gas-phase reaction WO(NEt2)4 → WO(NEt2)3 + NEt2 by a collision-limit estimate on PBE0-D3(BJ) (remark: not checked against measurements) → log10 of an upper bound on the high-pressure rate constant in s⁻¹ (200 °C) -1.5, log10 of an upper bound on the high-pressure rate constant in s⁻¹ (300 °C) 2.7, log10 of an upper bound on the high-pressure rate constant in s⁻¹ (400 °C) 5.6
AlN(0001), with NH2 on three in four of the top Al atoms and NH3 on the rest, reaction N-H* + HfCp2Cl2 → N-Hf(C5H5)2Cl* + HCl (HfCp2Cl2 = dichlorobis(cyclopentadienyl)hafnium), 1.00 nm² cell by rev-vdW-DF2//r²SCAN+rVV10 (remark: r2SCAN+rVV10 missed its lab check on barriers; a higher saddle may lie on the way; the polar slab has an unscreened field) → activation barrier (from the adsorbed state) 1.85 eV, transition-state energy (relative to the separated reactants) 1.21 eV
(110) silicon with a SiO$_{2}$ overlayer, Si dangling bond (backed by three Si, a centre of the Pb family) near the interface, 0.7 Å into the Si from interface 2, total charge 0, reaction: Si• + H2 → Si-H + H by r2SCAN (remark: one path at one site in one model; the released atom ends up bonded, not free; the same calculation in HSE06 missed its lab check) → forward barrier 1.00 eV, reverse barrier 0.65 eV, reaction energy (final less initial state) 0.34 eV
low-cristobalite SiO$_{2}$(101) with 4.9 single silanol groups per square nanometre, reaction O-Zr(C5H5)(NMe2)2* + O3 → O-Zr(NMe2)2(C5H5O3)* (oxidant's insertion; following O-H* + ZrCp(NMe2)3 → O-Zr(C5H5)(NMe2)2* + HNMe2; the grafted Zr is bonded to one O of the surface), 1.63 nm² cell by rev-vdW-DF2//r²SCAN+rVV10 (remark: not checked against measurements) → reaction energy (from the separated reactants to the product) -0.68 eV
4H-SiC(0001), with one OH on each top Si atom, ordered monolayer of the silanetriol C8H20O3Si (O-H* + R-Si(OH)3 → O-Si(OH)2R* + H2O, R = octyl), 4.07 molecules per nm², 1 per cell by r²SCAN+rVV10 on rev-vdW-DF2 geometries (remark: not checked against measurements; on the hexagonally stacked one of this polytype's two terraces; the silanes aren't cross-linked) → reaction energy per molecule (from the uncoated surface and the gas, negative if favourable) -1.04 eV
diamond cubic Si (space group Fd-3m), Au on Si's site next to Sb on Si's site, net spin 1 μB at charge +1 and 2 μB at charge 0 by HISS (remark: the spin is unsure; the carrier changes its orbital on the way; from an extrapolated curve; such barriers missed their lab check, and real ones can be far lower) → classical capture barrier from the configuration-coordinate curves (electron capture at charge +1) 1.71 eV, classical capture barrier from the configuration-coordinate curves (hole capture at charge 0) 0.10 eV
gaseous AlH3(NMe3)⁺, doublet, cation of: trihydrido(trimethylamine)aluminium by ωB97X-D3(BJ) → zero-point energy 3.881 eV
net deposition reaction Ta(CH$_{3}$O)$_{5}$ (g) + 3 Al(CH$_{3}$)$_{3}$ (g) -> Al$_{3}$Ta (s) + 5 CO (g) + 3 H$_{2}$ (g) + 9 CH$_{4}$ (g) by RPBE//rev-vdW-DF2 (remark: this method missed its lab check, putting depositions too far uphill) → electronic reaction energy 2.78 eV, reaction free energy with each gas at 1 bar (200 °C) -5.40 eV, reaction free energy with each gas at 1 bar (300 °C) -6.88 eV, reaction free energy with each gas at 1 bar (400 °C) -8.33 eV
amorphous-phase InGaZnO$_{4}$, O atom (bonded to 1 In, 1 Ga and 2 Zn; to 2 In, 1 Ga and 1 Zn without the defect; 2.98 Å from the defect) at interstitial H (charge -1; as H on metal; nearest metals Zn at 1.6 Å, In at 2.0 Å, Zn at 2.5 Å, Zn at 2.5 Å and Ga at 3.0 Å) by r2SCAN (remark: not checked against measurements; a learned potential made the glass; usually not the lowest form at this charge; without the cell's charged background, about 0.2 eV higher per unit of positive charge; with the core hole its sign may differ) → initial-state O 1s binding-energy shift (relative to its element's mean in the defect-free film) -0.12 eV, initial-state O 1s binding-energy shift (relative to the same atom without the defect) -0.25 eV
amorphous SiO2 with one OH group to six Si (modelled as Si36O75H6), reaction Si-O + H2O → Si-OH + H-O of one molecule with one Si-O bond, at one 1.62 Å bond picked as typical, with the attacked Si bonded to 4 O, and the leaving O to 2 Si at an angle of 142° to the bond by transition-state theory on r²SCAN+rVV10 (remark: not checked against measurements; the glass is a bond-switching model; may be several orders of magnitude too high; no tunnelling or back reaction) → log10 of the rate constant in s⁻¹ (once the molecule is beside the bond, 25 °C) -17.9, log10 of the rate per bond in s⁻¹ (in equilibrium with the gas at 1 bar, 25 °C) -17.9
clean W(110), C atom (bonded to 3 H and C; C-C 1.50 Å) of intact adsorbed acetone, coverage 0.88 per nm² by r²SCAN on r²SCAN+rVV10 geometries → Bader charge of C (ground state) -0.06 e, Bader charge of C (with the core hole, counting its charge) -1.12 e, adsorbate's gain of Bader electrons with the core hole (which overstates the charge transfer) 0.52
a-HfO$_{2}$ functionalized with OH at 6.7 groups/nm², surface Hf atom (bonded to 6 O, and to 2 O of the adsorbate; 3.1 Å below the adsorbate-free surface's top heavy atom) beside reacted CF3COOH (split into C2F3O2 (on Hf) and H (on O)), coverage 0.84 per nm² by PBEsol ΔSCF on r²SCAN+rVV10 geometries (remark: its lab check passed, but had no case like this; one small patch, and a learned potential made the glass; its calibration, in a metal, may not carry over; other products may be lower; less sure for a transition metal in a compound) → core-level Hf 4f7/2 binding energy (from the vacuum level of the adsorbate-free surface, calibrated to one measured line) 20.62 eV
diffusion of the Al vacancy along the Σ3 (112)[1-10] symmetric tilt grain boundary in L12 Al3Sc by PBEsol (remark: not checked against measurements) → migration barrier (along [1-10]) 0.90 eV, migration barrier (along [11-1]) 0.79 eV, migration barrier in the easiest direction minus the bulk's -0.20 eV, migration barrier in the easiest direction minus the bulk's, plus the segregation energy -0.40 eV
surface of amorphous Al$_{2}$O$_{3}$, initially clean, with HF adsorbed at an areal density of 14.4 nm⁻², removal of one surface atom as H2O(g), 1.11 nm² cell by r²SCAN+rVV10 (remark: not checked against measurements; a rebuilt layer, which a real surface needn't reach; an upper bound; one patch of a glass that a learned potential made; the slab may be too thin) → removal energy (at the easiest site found, with any ligands taken from the surface) 0.92 eV
reaction Ir(CH2CHCH2)3(g) + 1/2 [Al(N(CH3)2)3]2(g) → IrAl(s) + 3 CH3CHCH2(g) + 3 HCN(g) + 3 CH4(g) by rev-vdW-DF2 (remark: this method missed its lab check, putting depositions too far uphill) → electronic reaction energy 1.49 eV, reaction free energy with each gas at 1 bar (200 °C) -4.94 eV, reaction free energy with each gas at 1 bar (300 °C) -6.15 eV, reaction free energy with each gas at 1 bar (400 °C) -7.35 eV
Ta2C (space group P-3m1), Cu migration by the interstitial mechanism by r2SCAN → Bader charge of Cu (in the lowest state) -1.44 e, magnetic moment of Cu (in the lowest state) 0.0 μB, relaxation volume (in the lowest state) 15.1 Å³, shortest Cu-Ta distance (in the lowest state) 2.34 Å, shortest Cu-C distance (in the lowest state) 2.52 Å